DFT results

Calculations on the (11-20) surface of YAuSi (P63mc) (6.4 Å film) with optB88-vdW yield a surface energy of 1.6 J/m².